Sn5C3Ge2 (#156) / PET-MAD-S 1.6 (machine-learned potential) (remark: without LO-TO splitting) / highest zone-center phonon frequency: 625 cm⁻¹